- W(110)/a-Al₂O₃/W(110) stack with 6.2 extra O atoms per nm², O atom (bonded to 3 Al at 1.85 to 2.10 Å and 1 W at 2.11 Å; 2.1 Å into the amorphous Al2O3 from the electrode's outer plane) in a stack: PBEsol ΔSCF on r2SCAN geometries (remark: atoms' shifts narrowly missed their lab check; one small model of the interface; the stack has a lower, rebuilt form; the shift's zero is unsure by a few tenths of an eV) ΔBE(O 1s) vs. the mean in amorphous Al₂O₃ at 3–5.5 Å from the metal -0.84 eV, initial-state part of the O 1s XPS chemical shift, measured from the mean peak position 3–5.5 Å away from the metal in the amorphous Al₂O₃ 0.26 eV, screening contribution to the O 1s binding energy shift relative to the average at 3–5.5 Å from the metal in amorphous Al₂O₃ -1.10 eV
- amorphous HfO₂ capacitor with TiN(001) electrodes, O atom (bonded to 2 Hf at 1.91 to 2.03 Å with an angle of 126°; 4.3 Å into the amorphous HfO2 from the electrode's outer plane) in a stack: PBEsol ΔSCF on r2SCAN geometries (remark: atoms' shifts narrowly missed their lab check; one small model of the interface; the stack has a lower, rebuilt form; the shift's zero is unsure by a few tenths of an eV) ΔBE(O 1s) vs. the mean in amorphous HfO₂ at 3–5.5 Å from the metal -0.64 eV, initial-state part of the O 1s XPS chemical shift, measured from the mean peak position 3–5.5 Å away from the metal in the amorphous HfO₂ -0.72 eV, screening contribution to the O 1s binding energy shift relative to the average at 3–5.5 Å from the metal in amorphous HfO₂ 0.08 eV
- a-In₂O₃, O atom (neighbours In at 2.08 Å (which has 5 O), In at 2.12 Å (6 O), In at 2.14 Å (6 O)), defect-free, melt-quenched sample 2: r2SCAN ΔSCF (remark: not checked against measurements; a learned potential made the glass) O 1s BE shift vs. mean O BE of the defect-free film -0.04 eV
- Co(0001) (clean surface), O atom (in CH3O2S; bonded to S, and to 2 Co of the surface) of reacted MeSO3H (split into CH3O2S (on Co) and OH (on Co)), 1.19 nm⁻² coverage: r2SCAN ΔSCF on r2SCAN+rVV10 geometries (remark: not checked against measurements; other products may be lower) core-level O 1s binding-energy shift (relative to O bonded to S in gaseous MeSO3H, after adding the adsorbate-free surface's work function) -2.42 eV, initial-state part of the O 1s shift (relative to O bonded to S in gaseous MeSO3H, after adding the adsorbate-free surface's work function) 1.28 eV, final-state (screening) part of the O 1s shift (relative to O bonded to S in gaseous MeSO3H, after adding the adsorbate-free surface's work function) -3.70 eV
- a-InGaZnO₄, O atom (neighbours Ga at 2.04 Å (which has 5 O), In at 2.05 Å (5 O), In at 2.18 Å (6 O); 2.61 Å from the defect) at interstitial H (charge -1; as H on metal; nearest metals Zn at 1.7 Å, Zn at 1.7 Å, In at 2.6 Å, Ga at 3.3 Å and Zn at 3.3 Å): r2SCAN ΔSCF (remark: not checked against measurements; a learned potential made the glass; usually not the lowest form at this charge; without the cell's charged background, about 0.2 eV higher per unit of positive charge) O 1s BE shift vs. mean O BE of the defect-free film -0.80 eV
- amorphous SiO2 on amorphous InGaZnO4 (model 2), O atom (bonded to 1 Ga at 1.89 Å, 2 Zn at 1.91 to 2.20 Å and 1 In at 2.09 Å; 2.9 Å into the amorphous InGaZnO4 from the interface) in a stack: HSE06 ΔSCF (remark: atoms' shifts narrowly missed their lab check; one small model of the interface) O 1s XPS peak shift towards higher binding energy from the average position inside the amorphous InGaZnO₄ 0.02 eV
- α-quartz GeO2 (P3121), vacancy of O, charge 0, atom: O with 2 Ge at 1.75 to 1.77 Å, 2.9 Å from the defect: r2SCAN ΔSCF (remark: such values missed their lab check) O 1s binding energy shift with respect to the pristine bulk -0.35 eV, initial-state O 1s binding-energy shift with respect to the pristine crystal -0.21 eV, final-state contribution to the O 1s core-level shift relative to the perfect crystal -0.14 eV
- amorphous InGaZnO_x (In/Ga/Zn molar ratio 4/2/3), O atom (neighbours Ga at 1.93 Å (which has 5 O), Zn at 1.93 Å (4 O), In at 2.13 Å (5 O); 3.11 Å from the defect) at an O vacancy holding two H (charge 0; as two H on metals; the missing O was bonded to 4 In; nearest metals In at 2.1 Å, In at 2.2 Å, In at 2.6 Å, In at 2.6 Å and In at 3.3 Å): r2SCAN ΔSCF (remark: not checked against measurements; a learned potential made the glass) O 1s BE shift vs. mean O BE of the defect-free film -0.69 eV
- monoclinic zirconia (P2₁/c, #14), Al substitutional on Zr (Al_Zr), charge -1, atom: O with 1 Al at 2.04 Å and 3 Zr at 2.14 to 2.29 Å, 2.0 Å from the defect: r2SCAN ΔSCF (remark: such values missed their lab check) O 1s binding energy shift with respect to the corresponding site in the pristine bulk -0.43 eV, O 1s XPS chemical shift vs. the mean of all oxygen sites in the defect-free crystal -0.20 eV, initial-state term of ΔEB(O 1s) (defective minus perfect crystal, same site) -0.49 eV, final-state term of the O 1s CLS (referenced to the equivalent site in the defect-free bulk) 0.06 eV
- amorphous InGaZnO_x (In/Ga/Zn molar ratio 2/1/1), O atom (of a hydroxyl; neighbours In at 2.20 Å (which has 5 O), In at 2.27 Å (6 O), In at 2.42 Å (6 O); H at 0.970 Å; 0.97 Å from the defect) at interstitial H (charge +1; as a hydroxyl; nearest metals In at 2.6 Å, In at 2.7 Å, In at 2.7 Å, Zn at 2.8 Å and Ga at 3.2 Å): LAK ΔSCF on r2SCAN geometries (remark: a learned potential made the glass; without the cell's charged background, about 0.2 eV higher per unit of positive charge) O 1s BE shift vs. mean O BE of the defect-free film 2.34 eV
- amorphous InGaZnO_x (In/Ga/Zn molar ratio 2/2/1), O atom (neighbours Zn at 1.98 Å (which has 4 O), In at 2.11 Å (5 O), Zn at 2.12 Å (5 O), In at 2.27 Å (6 O)), defect-free, melt-quenched sample 4: r2SCAN ΔSCF (remark: not checked against measurements; a learned potential made the glass) O 1s BE shift vs. mean O BE of the defect-free film -0.74 eV
- TiN(111)–orthorhombic Hf₀.₅Zr₀.₅O₂–TiN(111) sandwich structure with its oxygen content raised by 5.6 atoms/nm², O atom (bonded to 2 Zr at 2.08 to 2.28 Å and 2 Hf at 2.16 to 2.21 Å; 2.4 Å from the defect's centre; 4.1 Å into the orthorhombic Hf0.5Zr0.5O2 from the electrode's outer plane that the polarization points away from) at an O vacancy (3.8 Å into the orthorhombic Hf0.5Zr0.5O2 from the electrode's outer plane that the polarization points away from) in a stack: LAK ΔSCF on r2SCAN geometries (remark: atoms' shifts narrowly missed their lab check; one small model of the interface; the oxide has a head-to-head domain wall; the shift's zero is unsure by a few tenths of an eV) core-level O 1s binding-energy shift (relative to the mean line 3 to 5.5 Å from the metal in the orthorhombic Hf0.5Zr0.5O2 without the defect) 0.03 eV